ScIr2In [#225], Mg substituting for In, 1 out of 8 by HSE06 → ΔE_sub -0.4 eV
Mg6Ir [#63], neutral Ir vacancy, 42-site supercell, μ_Ir at the Ir-rich limit by PET-OMAD-S (machine-learned potential) → energy of formation 1.8 eV
(100)-oriented CsHO surface [#62], 4.4 Å thick by LDA → computed Eg^dir 2.746 eV
Mg8O2AsS5 [#9], middle pair by HSEsol (remark: doubtful: it includes the strain energy of another functional's geometry) → defect–defect interaction energy (negative if attractive) -0.127 eV
B20 RuGe [#198], Cl substituting for Ge, 12.5% Cl doping by r2SCAN → computed HOMO-LUMO energy gap ΔEHL 0.000 eV
(10-10)-oriented FeAl6Ge2 surface [#189], 11.7 Å thick by WC (remark: doubtful: it includes the strain energy of another functional's geometry) → γ_surf 0.8 J/m²
Ca4HfPtO8 [#10] by PBEsol (remark: doubtful) → orientationally averaged effective hole mass (harmonic average) 3.447 m_0
CoNi5 [#65], Pd substituting for Ni (site 2 of 3), 1 out of 30 by HSE06 (remark: doubtful: it includes the strain energy of another functional's geometry) → ΔE_sub -0.1 eV
La2Cu2P3 [#2], S substituting for P (8-fold site), 1 out of 12 by HSE06 → DOS within ~0.4 eV of EF 0.214 states/eV per atom
In5AlP4As2 [Pm], Hg substituting for Al, 1 in 4 by r2SCAN → ΔE_sub 2.3 eV
(11-20)-oriented CdGaSbTe surface [#160], 6.6 Å thick by HSE12s → computed bandgap energy 1.1 eV
K4BaU3O12 [#229], N substituting for O (next to 2 U), 1 out of 24 by r2SCAN → net μ_spin per cell 1 μB, maximum spin magnetic moment on a single atom 0.695 μB
(101)-oriented BaMg2Bi2 surface [#139], 4.4 Å thick by mBEEF → computed Eg^dir 0.862 eV
Ta5Ti2C7 [#166] by PET-OMat-S (machine-learned potential) → C44 206.6 GPa, Poisson's ratio νH in the Hill approximation 0.247
Mn4CuS8 [#216] by PBEsol (remark: not the ground state) → lowest zone-center optical phonon frequency (negative if imaginary) -195.1 cm⁻¹
VTaC2 [P3], neutral V vacancy (6-fold site), 36-atom cell, from the pure elements by r²SCAN+SOC (remark: doubtful: it includes the strain energy of another functional's geometry) → energy of formation 5.6 eV
(10-11)-oriented Ni3Sn2 surface [#166], 8.8 Å thick by r2SCAN → E_vac − EF 4.5 eV
Mg3RhAg2 [P-3m1], (10-10) surface, 3.9 Å film by PBEsol (remark: doubtful) → E_vac − EF 3.3 eV
ZrS2Br2, isolated sheet by HSE06 → computed largest energy gap near the Fermi level 2.517 eV, computed HOMO-LUMO energy gap ΔEHL 2.517 eV
Nb5Cu4Si4 [#87], Ge substituting for Si, 1 out of 12 by PBEsol (remark: doubtful: the cell isn't fully relaxed) → DOS within ~0.4 eV of EF 0.340 states/eV per atom
NaBa2Ta3O9 [#164], neutral O vacancy (5-fold site), 30 atoms/cell by PBEsol → DOS within ~0.4 eV of EF 0.259 states/eV per atom
Sr3Lu4O9 [#146], neutral Lu vacancy (site 4 of 4), 32 atoms/cell by DD-PBE0 → computed largest energy gap near the Fermi level 4.247 eV, computed HOMO-LUMO energy gap ΔEHL 0.551 eV, net μ_spin per cell 3 μB, maximum spin magnetic moment on a single atom 0.579 μB
(110)-oriented SnS surface [#129], 8.8 Å thick by MACE-MPA-0 (machine-learned potential) → γ_surf 0.2 J/m²
(100)-oriented BaZnOS surface [#29], 12.5 Å thick by PBEsol → ionization potential 4.3 eV
Ti3Ir2Ge3 [P-62m], (10-10) surface, 12.2 Å film by SOGGA → DOS within ~0.2 eV of EF 0.864 states/eV per atom
A15 Cr3Pt [#223], Sn substituting for Pt, 1 out of 8 by rev-vdW-DF2 (remark: doubtful: it includes the strain energy of another functional's geometry) → ΔE_sub 1.7 eV
(010)-oriented W3Ag surface [#71], 4.4 Å thick by optB88-vdW → E_vac − EF 4.6 eV
(110)-oriented MgLa3Al2 surface [#123], 7.9 Å thick by HSE06 → computed bandgap energy 0.0 eV
H2HgNCl [#51], neutral N self-interstitial, 40 atoms/cell by evGW@r²SCAN → computed HOMO-LUMO energy gap ΔEHL 3.628 eV
HfPtGa6 [#166], Ta substituting for Hf, 12.5% Ta doping by mBEEF → DOS within ~0.4 eV of EF 0.286 states/eV per atom
MnRh2Sb [#139] by PBEsol → volume per atom 15 Å³/atom
Pb4Sn2Se3Te3 [#1], neutral Te-on-Se antisite defect (site 2 of 3), 24-atom supercell, referenced to the pure elements by PET-OMAD-S (machine-learned potential) → energy of formation 0.3 eV